| compound | space group | system | functional | remark | result |
|---|---|---|---|---|---|
| Ag2VSiO5 | P4/nmm | - | DFT (r2SCAN) | - | net spin moment 0.1 μ_B/atom |
| Sr2Sn2O5Te | I422 | at 2 GPa | PET-MAD-S 1.6 (machine-learned potential) | - | mean atomic volume 16 Å3/atom |
| ZnCd3Se4 | P-43m | - | DFT (PBEsol) | - | mean atomic volume 27 Å3/atom |
| ZnIn2Se4 | I-42m | at the lattice parameters of CdIn2Se4 | DFT (PBE) | - | mean NN distance 2.563 Å; average distance from the Zn site to its 4 nearest neighbors 2.528 Å |
| zinc-blende SnGe | - | - | DFT (PBEsol) | - | total-energy difference E − E_R-3m -63.64 meV/atom |
| WMoZn12 | R-3m | -1.5% equibiaxial strain in (0001) | DFT (PBE) | - | net spin moment 0.0 μ_B/atom |
| W3S4Se2 | - | atomically thin sheet | DFT (PBEsol) | - | lattice parameter a 3.187 Å; lattice parameter b 16.54 Å; mean NN distance 2.425 Å; separation of the outermost nuclei along the surface normal 3.303 Å; shortest S nearest-neighbour distance 2.390 Å; maximum first-shell S–neighbour separation r_max 2.408 Å |
| Na4Rh2HgSi | R3m | - | PET-OMAD-S (machine-learned potential) | without LO-TO splitting | highest-frequency Γ mode without LO–TO splitting 295 cm^-1 |
| NaLiTa2O6 | R3 | (10-10) plane strained biaxially by -3%, remaining dimensions unchanged | HSE06@PBE | - | calculated minimum vertical band gap 5.364 eV |
| VNiB2 | Pnma | - | DFT (PBE) | - | net spin moment 0.0 μ_B/atom |
| HfZrSnSiS8 | Pmmm | - | DFT (PBEsol) | - | formation energy per atom -0.9 eV per atom |
| TiBiFe2O6 | R3 | - | MACE-MPA-0 (machine-learned potential) | not the ground state | elastic stiffness coefficient c44 21.06 GPa |